Simulation summary

Ba2Sr5Au4 (C2/m) by DFT (r2SCAN) -> number of electrons in occupied 5p states per Ba atom 6.0, centroid of the occupied Ba 5p PDOS (EF = 0) -14.47 eV, number of electrons in occupied 5d states per Au atom 9.9, centroid of the occupied Au 5d PDOS (EF = 0) -4.68 eV
FeAs4 (#12) by hybrid DFT (HSE06) -> computed lowest direct bandgap 0.84 eV, computed Eg^SOC 0.65 eV, computed SOC-corrected minimum direct gap 0.81 eV
Ta2BC (#63) by DFT (r2SCAN) -> σ_abs/V for a small spherical nanoparticle in water at λ = 400–700 nm 11 μm²/μm³, σ_abs/V for a small spherical nanoparticle in water at λ = 700–1350 nm 7.7 μm²/μm³
Fe4Rh (#139) by DFT (r2SCAN) -> net magnetization 2.30 T, spin polarization ratio at the Fermi level -44 % [observed: Fe0.8Rh0.2 (alloy): saturation moment per atom 2.42 μB]
Ba2PtZrO6 (Fm-3m) by DFT (r2SCAN) -> maximum oxygen nuclear quadrupole resonance (NQR) frequency 2.09 MHz
La4Zn2GaAl (#166) by DFT (r2SCAN) -> unscreened intraband plasma energy 2.93 eV, smallest principal value of unscreened ħω_p 2.83 eV, ħω of the lowest plasmon 11.99 eV, plasmonic figure of merit −ε′/ε″ at 633 nm 0.10, fraction of incident sunlight absorbed by an opaque specimen 39 %, fraction of daylight transmitted by a 10-nm-thick film 18 %
KAu(N3)4 (#15) by DFT (r2SCAN) -> E(VB) − E(VB−1) 0.00 eV
Ba2MgO3 (#15) by DFT (r2SCAN) -> C11 110 GPa, C12 43.7 GPa, C13 51.9 GPa, C22 144 GPa, C23 58.6 GPa, C33 154 GPa
LaSc3Se6 (#11) by DFT (r2SCAN) -> average volume per atom 24.3 A^3/atom
Fe2CoPt (#123) by DFT (r2SCAN) -> D(EF) 0.46 per eV per atom
TaRhPt2 (#123) by DFT (r2SCAN) -> mean Ta Bader volume 12.0 Å^3, mean Rh Bader volume 14.8 Å^3, mean Pt Bader volume 17.0 Å^3
Zr9Mo4Ni (P63/mmc) by DFT (r2SCAN) -> D(EF) 0.91 per eV per atom